Cu3Au2Sn in C2/m, -3% biaxial strain in the (010) plane
functional: DFT (r2SCAN)
remark: without LO-TO splitting
top zone-centre optical mode: 188 cm^-1

AgScSe2 in I-42d, no. 122
functional: DFT (r2SCAN)
average volume per atom: 27.6 A^3/atom

Y2In2Se in R-3m
functional: PET-OMat-S (machine-learned potential)
remark: without LO-TO splitting
top zone-centre optical mode: 191 cm^-1

CdHgSnSiBi4 in I-4
functional: rSCAN
remark: doubtful: it includes the strain energy of another functional's geometry
energy of mixing ΔE_mix (reference states: Hg2SnSiBi4 and Cd2SnSiBi4, both in space group I-4): 1.237 meV per atom